Calculated properties

Formula, Symmetry, Functional, Harmonic mean of the directional hole effective masses [mₑ]
ZrIrSb, F-43m, r²SCAN, 0.338